{"formula": "clean (-111) face of ZrO2 in the monoclinic phase", "case": "surface Zr atom (bonded to 6 O and H; 1.4 Å below the adsorbate-free surface's top heavy atom) beside intact adsorbed SiH2(NHtBu)2, surface coverage 0.75 nm⁻²", "xc": "HSE06 ΔSCF on r²SCAN+rVV10 geometries", "remark": "its lab check passed, but had no case like this; its calibration, in a metal, may not carry over; less sure for a transition metal in a compound", "BE(Zr 3d5/2) relative to E_vac of the surface prior to adsorption (single-line experimental calibration) [eV]": 186.77}